Simulation summary

Ca2Br3Cl (No. 6), Cu_{Ca} defect (next to 5 Br and 1 Cl), 1 out of 8 by MACE-MPA-0 (machine-learned potential) => substitutional energy 5.65 eV